crystal & case & functional & remark & result \\
\hline
a free-standing (110) film of 6 cation layers cut from rutile (P42/mnm) TiO2 & 2×1 cell, bare, doped with 1 Ge for Ti per 38 Å² cell, dopants in the outermost cation layer & one-shot HSE06 on r2SCAN+rVV10 orbitals and geometries & not checked against measurements & solution energy (taking up rutile GeO2 and giving off rutile TiO2) 0.245 eV per Ge \\
slab model of the orthorhombic Pca21 ZrO$_2$ (111) surface (free-standing, 6 cation layers) & polar axis c, with 1 × (OH⁻ added on the positive face and H⁺ added on the negative face), doped with 1 Ge for Zr per 46 Å² cell, dopants in the outermost cation layer at the polarization's negative face & LDA on r2SCAN+rVV10 geometries & not checked against measurements; includes a lasting rearrangement of the host & reaction energy for Ge doping that consumes rutile GeO$_2$ and yields monoclinic ZrO$_2$ 0.657 eV per Ge \\